DFT results

Within PBEsol, LiYF4 (space group I41/a) is found to have a low-frequency dielectric constant of 8.

Within PBEsol, Co2Ni2InSb (space group #187) (remark: not the ground state) is found to have an a-axis lattice constant of 4.240 Å and a unit cell dimension c of 5.152 Å.